First-principles data

Q: What does optB88-vdW give for ordered GaAl0.5In0.5NAs [Pm, no. 6] (remark: doubtful: it includes the strain energy of another functional's geometry)?
A: The excess enthalpy over a mechanical mixture of Pmn21 GaAlNAs and Pmn21 GaInNAs is 8.528 meV per atom.